Simulation summary

Within optB88-vdW//rev-vdW-DF2, atomic fluorine adsorbed on rhodium (111) with nitrogen preadsorbed at 6.0 atoms/nm² (1.01 nm² cell) (remark: the same calculation in rev-vdW-DF2 missed its lab check on clean surfaces; the layer has a lower arrangement that the search missed) is found to have an adsorption energy (negative if bound) of -3.51 eV and a change in adsorption energy from the clean surface (positive if weaker) of 0.24 eV.
Within r²SCAN+rVV10, TiBr$_4$ adsorbed on a bare TiSi$_2$ (C54) (001) slab (coverage 0.64 per nm², intact) (remark: not checked against measurements; partly dissociated, with a bond stretched by over 18%; the thin slab distorts; the surface is metastable, as it has a lower form) is found to have an adsorption energy (negative if bound) of -4.80 eV.
SiCl4 adsorbed on amorphous Al2O3 with 7.2 F per nm² (coverage 0.90 per nm², intact) was studied in HSE06-D3//r²SCAN+rVV10 (remark: not checked against measurements; one small patch, and a learned potential made the glass; the surface is metastable, as it has a lower form), where its adsorption energy (negative if bound) equals -0.74 eV.
Within RPBE-D3//r²SCAN+rVV10, (2,4-dimethylpentadienyl)(ethylcyclopentadienyl)ruthenium adsorbed on amorphous SiO2 with 4.1 Si-CH3 per nm² (coverage 0.69 per nm², intact) (remark: not checked against measurements; one small patch, and a learned potential made the glass) is found to have an adsorption energy (negative if bound) of -0.72 eV.
COS adsorbed on Si(100)-(2×1), with one H on each dimer atom (coverage 0.85 per nm², intact) was studied in rev-vdW-DF2//r²SCAN+rVV10 (remark: not checked against measurements; at best metastable, as a reacted form is lower in r2SCAN+rVV10), where its adsorption energy (negative if bound) equals -0.18 eV.
PF$_3$ on the (110) surface of molybdenum precovered with 6.8 oxygen atoms per nm² (1.75 nm² cell) was studied in RPBE//rev-vdW-DF2 (remark: the same calculation in rev-vdW-DF2 missed its lab check on clean surfaces), where its adsorption energy (negative if bound) equals -0.76 eV.
Within RPBE-D3//r²SCAN+rVV10, NF3 adsorbed on hydroxylated monoclinic HfO2(-111), with 2.3 terminal OH, 2.3 bridging OH and 2.3 H2O per nm² (coverage 0.76 per nm², intact) (remark: not checked against measurements; at best metastable, as a reacted form is lower in r2SCAN+rVV10) is found to have an adsorption energy (negative if bound) of -0.14 eV.
Within rev-vdW-DF2, NH$_3$ on Ru(10$\bar{1}$5) (remark: this method missed its lab check) is found to have an adsorption energy (negative if bound) of -1.35 eV.